Relaxed structures from a DFT study of these cases:
- a Si vacancy with added H near the interface of SiO2 on the polar faces of 4H-SiC
- a Si vacancy near the interface of SiO2 on the polar faces of 4H-SiC

They can include metastable forms and reference structures, such as a clean host or a free molecule. Learned potentials proposed many of the starting structures, and made any amorphous part.

A periodic cell (C91H9O63Si119, net moment 1 μB), relaxed in r2SCAN:
282
Lattice="11.0972 0 0 -0.4268 11.089 0 -0.8096 0.6209 25.9901" pbc="T T T"
C 4.056 4.623 0.51
C 3.16 7.608 0.615
C 7.962 1.025 0.737
C 4.928 1.626 0.651
C 0.969 5.288 0.728
C 6.153 6.848 0.695
C 8.273 9.012 0.698
C 10.851 0.096 0.76
C 1.886 2.367 0.762
C 10.016 3.034 0.785
C 7.032 3.874 0.775
C 9.18 6.051 0.814
C 0.18 8.273 0.803
C 5.303 9.802 0.782
C 2.317 10.546 0.76
Si 3.624 2.886 1.24
Si 2.751 5.839 1.173
Si 6.596 2.159 1.347
Si 5.737 5.114 1.292
Si 7.85 7.305 1.349
Si 4.872 8.069 1.326
Si 1.893 8.802 1.341
Si 7.033 10.305 1.272
Si 1.459 0.645 1.381
Si 0.606 3.563 1.384
Si 8.738 4.3 1.388
Si -0.228 6.57 1.436
Si 9.981 9.483 1.375
Si 4.034 11.029 1.362
Si 9.634 1.348 1.495
C 2.754 5.825 3.127
C 6.599 2.131 3.236
C 3.625 2.88 3.168
C 5.732 5.092 3.196
C 7.877 7.301 3.233
C 4.879 8.053 3.214
C 1.908 8.787 3.231
C 7.038 10.293 3.194
C 4.039 11.018 3.243
C 1.472 0.65 3.263
C 9.607 1.368 3.331
C 0.623 3.59 3.263
C 8.739 4.336 3.263
C -0.219 6.553 3.289
C 10.002 9.503 3.258
Si 5.317 3.366 3.847
Si 2.346 4.106 3.824
Si 4.454 6.322 3.825
Si 6.595 8.552 3.838
Si 6.176 0.409 3.866
Si 3.19 1.158 3.861
Si 0.214 1.876 3.924
Si 8.303 2.611 3.893
Si 10.45 4.824 3.892
Si 7.443 5.575 3.855
Si 1.501 7.053 3.851
Si 9.585 7.786 3.888
Si 3.611 9.288 3.866
Si 0.622 10.007 3.881
Si 8.73 10.731 3.902
C 2.354 4.101 5.735
C 7.452 5.574 5.748
C 4.465 6.321 5.732
C 1.504 7.052 5.747
C 6.599 8.544 5.741
C 6.18 0.394 5.762
C 3.195 1.149 5.766
C 0.207 1.874 5.802
C 8.306 2.607 5.775
C 5.326 3.355 5.751
C 10.452 4.827 5.771
C 9.593 7.787 5.772
C 3.617 9.283 5.763
C 0.628 10.008 5.777
C 8.732 10.733 5.785
Si 1.492 0.646 6.41
Si 9.585 1.371 6.4
Si 6.599 2.111 6.394
Si 3.625 2.869 6.393
Si 0.65 3.607 6.384
Si 8.737 4.338 6.375
Si 5.742 5.087 6.366
Si 2.773 5.821 6.382
Si -0.205 6.557 6.371
Si 7.874 7.307 6.369
Si 4.895 8.047 6.379
Si 1.916 8.778 6.392
Si 10.018 9.509 6.407
Si 7.025 10.255 6.408
Si 4.05 11.002 6.402
C 5.743 5.084 8.25
C -0.196 6.561 8.245
C 7.877 7.31 8.247
C 1.496 0.647 8.299
C 9.585 1.364 8.28
C 6.602 2.095 8.286
C 3.632 2.861 8.294
C 0.66 3.606 8.261
C 8.744 4.331 8.25
C 2.774 5.817 8.278
C 4.901 8.044 8.277
C 1.918 8.778 8.281
C 10.021 9.513 8.295
C 7.03 10.253 8.306
C 4.056 10.995 8.305
Si 9.181 6.086 8.824
Si 1.927 2.38 8.931
Si 10.055 3.085 8.855
Si 7.009 3.83 8.854
Si 4.05 4.586 8.925
Si 1.068 5.326 8.912
Si 6.177 6.804 8.895
Si 3.196 7.542 8.915
Si 0.211 8.279 8.908
Si 8.308 9.023 8.927
Si 2.351 10.5 8.927
Si -0.645 11.244 8.92
Si 7.887 0.876 8.962
Si 4.901 1.628 8.96
Si 5.334 9.76 8.953
C 10.075 3.075 10.711
C 7.007 3.815 10.709
C 9.189 6.083 10.666
C 1.931 2.392 10.837
C 4.058 4.588 10.833
C 1.069 5.325 10.821
C 6.176 6.801 10.787
C 3.194 7.542 10.807
C 0.209 8.276 10.798
C 8.319 9.008 10.835
C 2.356 10.504 10.817
C -0.641 11.254 10.809
C 7.898 0.861 10.914
C 4.904 1.627 10.892
C 5.343 9.753 10.874
Si 8.755 4.329 11.113
Si 1.502 0.658 11.419
Si 5.792 5.067 11.406
Si -0.24 6.542 11.408
Si 7.895 7.254 11.379
Si 1.913 8.778 11.425
Si 10.04 9.525 11.414
Si 9.623 1.414 11.462
Si 6.627 2.131 11.495
Si 3.624 2.884 11.515
Si 0.629 3.608 11.46
Si 2.78 5.824 11.459
Si 4.894 8.022 11.461
Si 4.053 10.974 11.51
Si 7.051 10.185 11.575
C 8.778 4.296 12.838
C 8.08 7.069 13.201
C 1.516 0.672 13.276
C 5.836 5.06 13.29
C -0.251 6.526 13.317
C 4.819 8.004 13.342
C 1.887 8.788 13.298
C 10.049 9.566 13.282
C 9.668 1.504 13.409
C 6.648 2.161 13.433
C 0.606 3.635 13.411
C 2.801 5.839 13.365
C 4.057 10.964 13.432
C 3.61 2.912 13.479
C 7.142 10.335 13.607
H 5.803 8.291 13.727
Si 7.66 5.379 13.822
Si 9.611 7.815 13.848
Si 8.399 2.859 13.907
Si 10.226 4.784 13.864
Si 4.563 6.282 13.928
Si 1.45 7.062 13.905
Si 0.654 10.041 13.9
Si 3.201 1.138 13.977
Si 0.29 1.899 13.993
Si 5.368 3.405 13.995
Si 3.559 9.197 14.036
Si 8.878 10.893 13.959
Si 6.177 0.439 14.071
Si 2.272 4.195 14.056
O 7.182 9.199 14.664
C 8.758 4.374 15.166
H 1.285 7.146 15.351
O 9.427 7.984 15.467
O 0.72 10.223 15.547
O 2.994 1.041 15.608
O 5.513 3.636 15.629
O 4.803 6.177 15.564
O 8.965 10.695 15.604
O 5.983 0.452 15.673
O 0.468 1.687 15.654
O 1.999 4.498 15.672
O 3.327 8.943 15.658
Si 8.405 9.189 15.865
Si 1.562 0.57 16.224
H 8.737 4.418 16.252
Si 5.175 4.931 16.545
H 10.379 1.772 17.112
Si 2.386 5.157 17.113
O 2.419 6.776 17.123
Si 3.062 8.272 17.123
Si 6.16 0.794 17.224
O 7.417 1.802 17.34
O 3.866 4.593 17.432
O 8.205 8.912 17.419
O 6.249 5.311 17.687
O 1.672 0.475 17.825
O 4.841 1.552 17.788
O 4.526 8.197 17.794
O 9.991 1.585 17.977
O 5.962 10.463 17.982
O 2.104 9.162 18.087
O 1.481 4.607 18.337
Si 8.575 2.207 18.393
O 8.682 3.832 18.504
O 8.857 6.551 18.628
Si 5.486 9.093 18.719
Si 8.227 8.043 18.791
Si 1.486 10.395 18.945
Si 4.525 2.273 19.205
O 6.66 8.082 19.182
O 2.959 2.634 19.339
Si 5.849 5.095 19.288
O 5.446 3.546 19.489
Si 8.663 5.152 19.452
O 0.062 10.112 19.625
Si 1.849 3.744 19.675
H 4.798 5.996 19.748
O 8.12 1.521 19.788
O 9.008 8.777 19.981
O 4.72 9.543 20.049
O 7.208 5.291 20.148
O 0.485 3.05 20.205
O 2.462 10.76 20.204
O 4.965 1.193 20.318
O 9.783 4.95 20.598
Si 10.036 9.762 20.724
Si 4.01 10.815 20.719
O 2.405 4.695 20.895
Si 8.641 1.229 21.283
Si -0.563 3.679 21.283
O 9.227 11.048 21.291
O 9.475 2.555 21.728
O 1.033 6.748 21.744
O -0.37 9 21.979
O 7.336 0.971 22.227
Si 1.621 5.3 22.185
O 4.489 10.722 22.264
O 0.36 4.289 22.493
Si 0.137 7.673 22.725
Si 5.618 11.555 23.093
O 9.941 6.798 23.201
O 2.499 5.557 23.525
O 5.236 1.605 23.872
O 1.089 7.995 24.007
O 8.838 4.45 24.105
O 4.039 3.7 24.209
O 9.778 2.018 24.311
O 5.068 5.973 24.312
O 3.913 8.153 24.259
O 6.659 8.243 24.275
O 2.413 10.12 24.346
O 8.705 10.363 24.33
O 6.16 10.655 24.308
O 0.001 11.207 24.334
O 2.613 1.573 24.369
Si 9.588 5.873 24.472
Si 3.652 5.182 24.609
Si 4.056 2.212 24.761
Si 5.307 7.5 24.816
Si 2.42 8.556 24.75
Si 7.308 9.663 24.834
Si 1.5 11.307 24.909
Si 9.634 11.609 24.884
Si 8.81 3.107 25.046
O 7.463 2.118 25.329
O -0.091 5.674 25.282
O 8.54 6.753 25.355
H 0.999 2.998 25.657
H 6.254 4.482 25.67
H -0.647 8.846 25.698
H 4.461 10.436 25.68

A periodic cell (C91H9O63Si119, charge +1), relaxed in r2SCAN:
282
Lattice="11.0972 0 0 -0.4268 11.089 0 -0.8096 0.6209 25.9901" pbc="T T T"
C 4.053 4.641 0.51
C 3.152 7.627 0.608
C 7.954 1.044 0.742
C 4.924 1.642 0.654
C 0.963 5.306 0.73
C 6.148 6.869 0.698
C 8.269 9.031 0.706
C 10.844 0.116 0.766
C 1.88 2.388 0.764
C 10.007 3.055 0.789
C 7.027 3.895 0.781
C 9.176 6.072 0.816
C 0.174 8.294 0.804
C 5.294 9.822 0.786
C 2.31 10.566 0.76
Si 3.62 2.906 1.237
Si 2.745 5.859 1.168
Si 5.732 5.136 1.293
Si 4.864 8.09 1.322
Si 1.887 8.823 1.337
Si 7.026 10.325 1.271
Si 1.453 0.667 1.379
Si 6.59 2.181 1.35
Si 0.599 3.584 1.384
Si 8.732 4.323 1.391
Si -0.233 6.591 1.436
Si 7.845 7.326 1.351
Si 9.976 9.504 1.377
Si 4.026 11.049 1.363
Si 9.627 1.369 1.497
C 2.747 5.851 3.129
C 6.592 2.159 3.243
C 3.618 2.907 3.169
C 5.727 5.12 3.2
C 7.871 7.326 3.239
C 4.872 8.078 3.215
C 1.902 8.812 3.233
C 7.03 10.318 3.197
C 4.032 11.043 3.246
C 1.466 0.676 3.263
C 9.599 1.396 3.337
C 0.615 3.617 3.267
C 8.733 4.364 3.269
C -0.226 6.579 3.294
C 9.996 9.528 3.264
Si 5.308 3.396 3.845
Si 2.338 4.134 3.821
Si 4.446 6.349 3.823
Si 6.587 8.578 3.835
Si 6.169 0.437 3.862
Si 3.182 1.187 3.856
Si 0.208 1.903 3.92
Si 8.297 2.642 3.894
Si 10.442 4.852 3.895
Si 7.436 5.602 3.858
Si 1.493 7.079 3.852
Si 9.578 7.812 3.891
Si 3.604 9.313 3.863
Si 0.616 10.034 3.879
Si 8.723 10.758 3.899
C 2.344 4.134 5.738
C 4.457 6.352 5.734
C 6.592 8.574 5.745
C 6.173 0.428 5.762
C 3.186 1.183 5.765
C 0.203 1.906 5.8
C 8.3 2.645 5.783
C 5.316 3.393 5.754
C 10.444 4.859 5.78
C 7.445 5.607 5.758
C 1.492 7.082 5.756
C 9.585 7.817 5.781
C 3.61 9.312 5.765
C 0.621 10.039 5.78
C 8.725 10.766 5.787
Si 1.485 0.678 6.403
Si 9.582 1.407 6.388
Si 6.589 2.151 6.381
Si 3.616 2.904 6.388
Si 0.642 3.637 6.383
Si 8.732 4.376 6.386
Si 5.734 5.124 6.37
Si 2.766 5.852 6.381
Si -0.217 6.587 6.381
Si 7.867 7.338 6.372
Si 4.887 8.074 6.375
Si 1.908 8.808 6.388
Si 10.011 9.542 6.403
Si 7.018 10.287 6.396
Si 4.038 11.037 6.389
C 1.487 0.683 8.3
C 9.586 1.409 8.271
C 6.588 2.146 8.276
C 3.623 2.9 8.295
C 0.65 3.637 8.267
C 8.739 4.379 8.278
C 5.739 5.13 8.265
C 2.769 5.85 8.281
C -0.212 6.592 8.27
C 7.869 7.348 8.261
C 4.893 8.074 8.28
C 1.911 8.811 8.282
C 10.014 9.549 8.3
C 7.021 10.293 8.302
C 4.04 11.037 8.293
Si 7.883 0.937 8.905
Si 4.889 1.667 8.945
Si 1.921 2.415 8.928
Si 10.047 3.127 8.866
Si 7.004 3.877 8.859
Si 4.047 4.624 8.926
Si 1.066 5.354 8.909
Si 9.163 6.137 8.868
Si 6.177 6.849 8.917
Si 3.188 7.575 8.912
Si 0.206 8.314 8.907
Si 8.302 9.055 8.916
Si 5.307 9.797 8.917
Si 2.338 10.535 8.918
Si -0.653 11.282 8.913
C 10.063 3.12 10.736
C 7.003 3.872 10.719
C 9.159 6.158 10.746
C 7.896 0.972 10.841
C 1.928 2.423 10.84
C 4.065 4.626 10.84
C 1.076 5.346 10.815
C 6.183 6.86 10.836
C 3.187 7.577 10.811
C 0.203 8.309 10.801
C 8.306 9.068 10.838
C 5.307 9.8 10.827
C 2.339 10.538 10.813
C -0.653 11.294 10.811
C 4.895 1.668 10.885
Si 8.744 4.379 11.147
Si 1.491 0.693 11.418
Si 5.793 5.116 11.428
Si -0.219 6.563 11.396
Si 1.906 8.813 11.425
Si 10.036 9.564 11.406
Si 7.012 10.299 11.383
Si 9.615 1.448 11.469
Si 6.61 2.193 11.474
Si 3.619 2.922 11.513
Si 0.628 3.634 11.465
Si 2.785 5.853 11.459
Si 7.873 7.353 11.502
Si 4.878 8.073 11.462
Si 4.03 11.018 11.488
C 8.77 4.355 12.877
C 7.092 10.635 13.212
C 1.501 0.692 13.276
C 5.864 5.101 13.317
C -0.165 6.486 13.281
C 4.806 8.057 13.346
C 1.876 8.808 13.303
C 10.054 9.564 13.275
C 6.645 2.202 13.422
C 0.6 3.625 13.419
C 2.831 5.849 13.365
C 4.018 10.991 13.417
C 9.621 1.465 13.456
C 3.608 2.938 13.481
C 8.067 7.258 13.514
H 5.775 8.39 13.733
Si 9.815 7.777 13.846
Si 8.398 2.88 13.935
Si 10.25 4.782 13.88
Si 7.684 5.416 13.913
Si 4.577 6.32 13.945
Si 1.5 7.063 13.903
Si 0.648 10.068 13.906
Si 6.115 0.462 14.029
Si 3.176 1.17 13.975
Si 0.268 1.888 14.016
Si 5.351 3.445 14.014
Si 8.789 10.777 13.954
Si 2.272 4.207 14.065
Si 3.533 9.223 14.05
O 7.48 8.258 14.512
C 8.785 4.364 15.211
H 1.323 7.136 15.343
O 9.83 7.925 15.483
O 8.617 10.383 15.545
O 2.984 1.057 15.603
O 5.511 3.66 15.641
O 4.815 6.209 15.577
O 0.685 10.251 15.55
O 5.637 11.414 15.627
O 0.454 1.69 15.673
O 1.998 4.504 15.675
O 3.326 8.954 15.671
Si 8.492 8.777 15.812
Si 1.562 0.581 16.242
H 8.781 4.384 16.297
Si 5.183 4.962 16.564
Si 2.38 5.155 17.127
O 2.397 6.774 17.125
Si 3.068 8.259 17.137
Si 6.21 0.665 17.2
H 10.426 1.776 17.179
O 7.435 1.706 17.316
O 8.132 8.514 17.317
O 3.87 4.616 17.432
O 6.265 5.33 17.699
O 1.693 0.475 17.834
O 4.862 1.384 17.752
O 4.535 8.14 17.797
O 6.049 10.338 17.947
O 9.988 1.46 17.979
O 2.121 9.161 18.09
O 1.492 4.572 18.345
Si 8.576 2.095 18.399
O 8.694 3.715 18.512
O 8.877 6.393 18.689
Si 5.517 9.01 18.731
Si 8.219 7.867 18.803
Si 1.499 10.387 18.954
Si 4.558 2.177 19.141
O 6.667 7.99 19.243
O 3.006 2.596 19.272
O 5.513 3.437 19.342
Si 5.872 5.005 19.289
Si 8.677 5.001 19.503
O 0.066 10.115 19.61
Si 1.889 3.685 19.665
O 8.103 1.417 19.786
H 4.806 5.858 19.799
O 9.063 8.703 19.866
O 4.734 9.512 20.029
O 0.541 2.958 20.194
O 7.215 5.153 20.181
O 2.474 10.734 20.214
O 4.987 1.147 20.302
O 9.8 4.807 20.636
Si 10.041 9.685 20.679
Si 4.026 10.775 20.718
O 2.44 4.622 20.895
Si 8.637 1.127 21.281
Si -0.508 3.549 21.296
O 9.174 10.912 21.277
O 9.537 2.41 21.714
O 1.031 6.657 21.733
O -0.349 8.92 21.918
O 7.333 0.929 22.234
Si 1.642 5.222 22.184
O 4.499 10.68 22.261
O 0.409 4.178 22.498
Si 0.157 7.616 22.701
Si 5.61 11.531 23.098
O 9.947 6.773 23.191
O 2.507 5.518 23.522
O 5.215 1.585 23.855
O 1.112 7.976 23.971
O 8.823 4.46 24.107
O 4.092 3.71 24.227
O 9.763 2.037 24.322
O 5.068 5.994 24.314
O 3.916 8.179 24.259
O 6.665 8.253 24.279
O 2.391 10.133 24.339
O 8.699 10.381 24.336
O 6.148 10.66 24.333
O -0.008 11.233 24.334
O 2.607 1.597 24.374
Si 9.58 5.878 24.476
Si 3.665 5.185 24.612
Si 2.416 8.568 24.737
Si 4.061 2.217 24.761
Si 5.306 7.52 24.816
Si 7.309 9.673 24.843
Si 1.492 11.328 24.906
Si 9.626 11.629 24.889
Si 8.793 3.123 25.051
O 7.443 2.14 25.335
O -0.097 5.685 25.287
O 8.54 6.77 25.357
H 0.99 3.022 25.658
H 6.25 4.504 25.676
H -0.656 8.867 25.699
H 4.451 10.457 25.683

A periodic cell (C91H9O63Si119, charge -1), relaxed in r2SCAN:
282
Lattice="11.0972 0 0 -0.4268 11.089 0 -0.8096 0.6209 25.9901" pbc="T T T"
C 4.055 4.643 0.508
C 3.156 7.632 0.613
C 7.955 1.049 0.741
C 4.928 1.643 0.652
C 0.966 5.31 0.731
C 6.15 6.873 0.698
C 8.27 9.036 0.704
C 10.845 0.12 0.765
C 1.881 2.392 0.761
C 10.008 3.061 0.788
C 7.028 3.9 0.78
C 9.178 6.076 0.815
C 0.176 8.298 0.803
C 5.296 9.825 0.784
C 2.312 10.57 0.759
Si 3.621 2.907 1.241
Si 2.747 5.862 1.175
Si 5.734 5.14 1.299
Si 4.867 8.094 1.33
Si 1.889 8.827 1.344
Si 7.027 10.33 1.277
Si 1.455 0.671 1.383
Si 6.592 2.185 1.356
Si 0.601 3.588 1.388
Si 8.733 4.328 1.396
Si -0.231 6.595 1.44
Si 7.847 7.33 1.356
Si 9.977 9.508 1.382
Si 4.029 11.052 1.368
Si 9.628 1.374 1.501
C 2.748 5.856 3.128
C 6.593 2.164 3.24
C 3.619 2.911 3.165
C 5.727 5.125 3.197
C 7.873 7.33 3.237
C 4.874 8.083 3.214
C 1.903 8.816 3.232
C 7.031 10.323 3.194
C 4.033 11.048 3.244
C 1.467 0.68 3.26
C 9.6 1.401 3.333
C 0.616 3.622 3.263
C 8.733 4.37 3.266
C -0.225 6.584 3.291
C 9.997 9.532 3.261
Si 2.339 4.138 3.828
Si 4.448 6.354 3.831
Si 6.589 8.582 3.845
Si 6.17 0.442 3.87
Si 3.183 1.191 3.863
Si 0.209 1.908 3.925
Si 8.298 2.647 3.901
Si 5.308 3.402 3.852
Si 10.443 4.857 3.902
Si 7.437 5.607 3.866
Si 1.493 7.084 3.86
Si 9.579 7.816 3.899
Si 3.605 9.318 3.872
Si 0.617 10.038 3.886
Si 8.724 10.763 3.906
C 5.315 3.401 5.748
C 2.344 4.139 5.735
C 4.457 6.358 5.732
C 6.592 8.58 5.742
C 6.173 0.434 5.758
C 3.186 1.189 5.76
C 0.204 1.912 5.793
C 8.3 2.652 5.779
C 10.444 4.864 5.778
C 7.445 5.613 5.756
C 1.491 7.086 5.754
C 9.584 7.822 5.779
C 3.61 9.317 5.763
C 0.622 10.044 5.775
C 8.726 10.771 5.782
Si 1.484 0.684 6.412
Si 9.584 1.413 6.397
Si 6.587 2.158 6.391
Si 3.616 2.909 6.397
Si 0.642 3.641 6.391
Si 8.73 4.381 6.399
Si 5.734 5.131 6.382
Si 2.766 5.857 6.39
Si -0.22 6.592 6.393
Si 7.866 7.344 6.386
Si 4.889 8.081 6.388
Si 1.909 8.813 6.397
Si 10.01 9.548 6.414
Si 7.018 10.294 6.411
Si 4.039 11.043 6.4
C 1.484 0.688 8.294
C 9.587 1.414 8.258
C 6.585 2.155 8.263
C 3.622 2.906 8.291
C 0.65 3.642 8.263
C 8.738 4.386 8.277
C 5.738 5.138 8.264
C 2.767 5.856 8.279
C -0.216 6.596 8.269
C 7.866 7.355 8.26
C 4.894 8.081 8.278
C 1.91 8.816 8.277
C 10.013 9.554 8.292
C 7.021 10.303 8.293
C 4.038 11.043 8.286
Si 7.882 0.949 8.926
Si 1.919 2.417 8.936
Si 10.044 3.126 8.874
Si 7 3.88 8.869
Si 4.048 4.628 8.935
Si 1.063 5.358 8.918
Si 9.155 6.147 8.887
Si 6.178 6.859 8.934
Si 3.189 7.583 8.921
Si 0.203 8.32 8.914
Si 8.296 9.067 8.94
Si 5.313 9.808 8.937
Si 2.337 10.541 8.925
Si -0.66 11.286 8.922
Si 4.893 1.671 8.955
C 10.061 3.115 10.732
C 6.997 3.876 10.719
C 7.887 0.962 10.799
C 1.926 2.423 10.836
C 4.065 4.628 10.838
C 1.073 5.344 10.812
C 9.147 6.166 10.757
C 6.178 6.867 10.843
C 3.185 7.58 10.808
C 0.201 8.308 10.794
C 8.296 9.079 10.827
C 5.307 9.807 10.817
C 2.332 10.541 10.806
C -0.659 11.293 10.807
C 4.894 1.67 10.878
Si 8.741 4.379 11.15
Si 1.481 0.689 11.422
Si 5.797 5.122 11.44
Si -0.227 6.564 11.399
Si 1.9 8.815 11.426
Si 10.018 9.559 11.41
Si 9.583 1.433 11.477
Si 6.625 2.18 11.484
Si 3.622 2.919 11.515
Si 0.621 3.629 11.468
Si 2.785 5.856 11.459
Si 7.857 7.39 11.548
Si 4.88 8.094 11.471
Si 7.012 10.321 11.488
Si 4.033 11.013 11.492
C 8.774 4.325 12.872
C 1.494 0.688 13.277
C 5.86 5.11 13.325
C -0.169 6.478 13.277
C 4.804 8.059 13.35
C 1.869 8.809 13.3
C 10.036 9.551 13.266
C 7.02 10.417 13.254
C 6.625 2.208 13.424
C 0.602 3.615 13.417
C 2.832 5.847 13.358
C 4.02 10.996 13.402
C 9.611 1.429 13.461
C 3.609 2.937 13.473
C 8.068 7.209 13.589
H 5.776 8.444 13.692
Si 6.207 0.401 13.949
Si 8.388 2.841 13.91
Si 10.246 4.764 13.873
Si 7.698 5.384 13.908
Si 4.585 6.33 13.938
Si 1.498 7.062 13.888
Si 9.814 7.776 13.854
Si 0.618 10.061 13.895
Si 8.65 10.722 13.9
Si 3.187 1.161 13.963
Si 0.235 1.871 14.002
Si 5.372 3.437 13.994
Si 2.276 4.198 14.046
Si 3.541 9.239 14.027
O 7.449 7.979 14.753
C 8.787 4.33 15.2
H 1.333 7.125 15.331
O 9.889 7.934 15.488
O 0.69 10.243 15.544
O 8.611 10.33 15.525
O 6.041 0.38 15.582
O 2.977 1.066 15.598
O 5.5 3.656 15.637
O 4.773 6.203 15.583
O 0.436 1.681 15.673
O 2.013 4.493 15.669
O 3.326 8.96 15.662
Si 8.51 8.734 15.83
Si 1.554 0.578 16.217
H 8.787 4.353 16.286
Si 5.174 4.956 16.544
Si 6.198 0.67 17.136
H 10.378 1.687 17.101
Si 2.388 5.152 17.108
O 2.396 6.769 17.13
Si 3.069 8.254 17.108
O 7.415 1.72 17.324
O 3.873 4.614 17.448
O 8.284 8.582 17.392
O 6.261 5.321 17.689
O 1.682 0.461 17.822
O 4.858 1.372 17.755
O 4.528 8.136 17.796
O 6.048 10.341 17.897
O 9.985 1.462 17.958
O 2.119 9.142 18.084
O 1.492 4.576 18.336
Si 8.572 2.083 18.383
O 8.692 3.701 18.544
O 8.883 6.386 18.712
Si 5.531 9.021 18.688
Si 8.251 7.874 18.826
Si 1.494 10.372 18.928
Si 4.552 2.175 19.127
O 6.682 8.003 19.21
O 2.996 2.587 19.27
Si 5.858 5.007 19.268
O 5.496 3.439 19.354
Si 8.66 4.996 19.513
Si 1.884 3.684 19.645
O 0.066 10.086 19.608
O 8.123 1.395 19.781
H 4.799 5.867 19.784
O 9.062 8.644 19.976
O 4.769 9.532 20.004
O 0.53 2.97 20.187
O 7.193 5.154 20.18
O 2.474 10.715 20.196
O 4.968 1.161 20.312
O 9.773 4.808 20.665
Si 10.058 9.671 20.699
Si 4.028 10.773 20.692
O 2.435 4.614 20.889
Si 8.648 1.114 21.272
Si -0.517 3.549 21.292
O 9.196 10.908 21.292
O 9.541 2.4 21.72
O 1.037 6.652 21.741
O -0.304 8.943 21.951
O 7.338 0.917 22.226
Si 1.643 5.21 22.178
O 4.498 10.67 22.243
O 0.406 4.172 22.498
Si 0.173 7.617 22.711
Si 5.606 11.522 23.079
O 9.954 6.782 23.195
O 2.512 5.498 23.517
O 5.212 1.575 23.842
O 1.128 7.957 23.986
O 8.826 4.465 24.105
O 4.113 3.709 24.232
O 9.764 2.043 24.325
O 5.066 6.001 24.31
O 3.922 8.189 24.263
O 6.668 8.255 24.281
O 2.383 10.132 24.337
O 8.698 10.389 24.337
O 6.146 10.656 24.321
O -0.007 11.243 24.335
O 2.613 1.599 24.373
Si 9.584 5.882 24.477
Si 3.669 5.182 24.614
Si 2.423 8.57 24.748
Si 4.07 2.214 24.761
Si 5.309 7.524 24.821
Si 7.308 9.679 24.844
Si 1.492 11.332 24.909
Si 9.627 11.635 24.893
Si 8.793 3.129 25.054
O 7.441 2.148 25.331
O -0.095 5.686 25.286
O 8.542 6.772 25.355
H 0.991 3.026 25.656
H 6.251 4.507 25.675
H -0.654 8.871 25.697
H 4.454 10.46 25.682
